Calculated properties

GGA-PBEsol predicts that D022 niobium trialuminide has a density of states within about 0.2 eV of the Fermi level of 0.135 states/eV per atom.
r²SCAN+rVV10 gives cubic MoH6 (Im-3m) (remark: doubtful) a density of states within about 0.2 eV of the Fermi level of 0.235 states/eV per atom.
GGA-PBEsol gives orthorhombic CdFeSi2 (Pmn21) (pressurized to 6 GPa) a density of states within about 0.2 eV of the Fermi level of 0.535 states/eV per atom.
r²SCAN predicts that tetragonal SnIn5AgCu (P4mm) (pressurized to 0.5 GPa) (remark: doubtful) has a density of states within about 0.2 eV of the Fermi level of 0.334 states/eV per atom.